First-principles data

Zn2SnSe4 [I-4], Se on Zn's site, site 2c at 0 0.5 0.25; DD-RSH-CAM; (1-/2-) charge transition level above the VBM: 1.84 eV; (1-/2-) charge transition level below the CBM: 0.30 eV